## orthorhombic magnesium aluminum rhodium oxide MgAlRhO4 (space group Imma, #74)
DD-RSH-CAM with spin-orbit coupling results
offset of the lowest direct gap above the band gap calculated with DD-RSH-CAM: 0.00 eV

## Sb2SiO5 (space group C2/c), (30-2) surface
r2SCAN+rVV10 results
surface energy σ: 0.79 J m-2

## BaMgSn2Te2O12 (space group P312), temperature: 300
r2SCAN results
lattice thermal conductivity κL in the c direction at 300 K from the phonon BTE with the r2SCAN functional: 2.54 W m⁻¹ K⁻¹

## rhombohedral scandium titanium nitride Sc3Ti4N7 (space group R3, #146)
r2SCAN results
CIELAB a* − b*: 25

## ZnO (space group P63mc)
Boltzmann equation in r2SCAN results
off-diagonal share of the lattice thermal conductivity at 300 K from r2SCAN Boltzmann transport: 0.84 %
lattice thermal conductivity anisotropy ratio κ_max/κ_min at 300 K (BTE, r2SCAN): 1.01
lowest directional κL at 300 K (r2SCAN): 37.0 W m⁻¹ K⁻¹
mean relative spectral width of the phonon modes at 300 K from Boltzmann transport theory at the r²SCAN level: 0.74 %
average lattice thermal conductivity at 300 K from the Boltzmann transport equation with r2SCAN: 37.30 W m⁻¹ K⁻¹
observed: ZnO (wurtzite, P63mc): thermal conductivity = 60 W/(m K) (300 K)

## tetragonal Zn2Sb3As (space group P41, #76), (103) face
r2SCAN results
remark: may be polar
surface energy σ: 0.47 J m-2

## tetragonal intermetallic LaAg8Zn4 (space group I4/mmm, #139)
r2SCAN results
atomic volume: 17.7 Å³/atom

## rhombohedral platinum sesquisulfide (space group R-3m, #166)
r2SCAN+rVV10, for the best-conducting or the mean polarisation results
remark: above a zero of ε1 at 0.50 eV that is too damped to count
first plasmon energy Ep (best-conducting or mean polarisation): 5.29 eV

## PbTi2SnW2O12 (space group Pc)
DD-r2SCANH with spin-orbit coupling results
difference between the lowest direct and fundamental band gaps (E_dir − Eg) in DD-r2SCANH: 0.00 eV

## rhombohedral aluminum rhodium oxide AlRhO3 (space group R3c, #161)
HSE06 results
atomic volume: 9.5 Å³/atom

## trigonal Pb2ZnCoGe2O8 (space group P3, #143)
r2SCAN+U results
remark: the magnetic order is undecided
maximum local moment m_max: 2.50 μ_B
magnetization: 0.16 T
magnetic energy difference ΔE = E_other − EFM (lowest-energy other order): 0.0 meV per magnetic atom

## orthorhombic intermetallic Co2Cu (space group Immm, #71)
r2SCAN results
theoretical bandgap energy: 0.00 eV

## orthorhombic MnGe7O16 (space group Cmmm, #65), temperature: 300
Boltzmann equation in r2SCAN results
remark: without scattering by spins
lattice thermal conductivity (κxx + κyy + κzz)/3 at 300 K in r2SCAN: 38.4 W m⁻¹ K⁻¹
r2SCAN BTE phonon thermal conductivity κph in the direction of poorest heat conduction at 300 K: 33.76 W m⁻¹ K⁻¹
lattice thermal conductivity anisotropy ratio κ_max/κ_min at 300 K (BTE, r2SCAN): 1.36

## monoclinic manganese iron boride MnFeB6 (space group Cm, #8)
r2SCAN results
ρ: 4.92 g/cc
energy above the lowest-energy combination of other phases: 49 meV per atom
cohesion energy: 5.79 eV atom⁻¹
N(EF): 0.17 per eV per atom

## cubic scandium dodecaboride
r2SCAN results
E_f: -0.23 eV atom⁻¹

## tetragonal intermetallic TlIn2Bi (space group P4/mmm, #123)
r2SCAN results
E_f: 0.03 eV atom⁻¹

## orthorhombic barium gallium silicide BaGa2Si4 (space group Fddd, #70)
r2SCAN results
atomic volume: 22.3 Å³/atom

## tetragonal barium cadmium zinc arsenide BaCdZnAs2 (space group P4/nmm, #129)
HSE06+D3 results
theoretical bandgap energy: 0.06 eV

## monoclinic BaW6Br3Cl11 (space group P21, #4), (100) face
r2SCAN results
surface energy σ: 0.17 J m-2

## tetragonal copper oxide Cu4O3 (space group I41/amd, #141)
r2SCAN+U results
thermal-conductivity-weighted median phonon mean free path Λ50 at 300 K (Boltzmann transport, r2SCAN with Hubbard U): 45.7 nm
r2SCAN+U BTE 4ph share of heat-carrying phonon scattering at T = 300 K: 14.7 %
enhancement of lattice thermal conductivity by isotopic purification at 300 K (r2SCAN+U): 3.2 %

## tetragonal yttrium bismuth telluride Y2BiTe3 (space group P-4m2, #115), (001) face
r2SCAN+rVV10 results
work function: 4.98 eV

## rhombohedral ThFeCo3Sn3Sb9 (space group R3, #146)
r2SCAN+rVV10 results
shear modulus G: 67 GPa
Young's modulus: 164 GPa

## hexagonal Sc4Zr2Si3B3Se3 (space group P-62m, #189)
r2SCAN results
E_f: -1.16 eV atom⁻¹

## Ni2CrWO8 (space group Pmmn)
r2SCAN results
ρ: 5.57 g/cc
energy above the lowest-energy combination of other phases: 35 meV per atom
cohesion energy: 5.41 eV atom⁻¹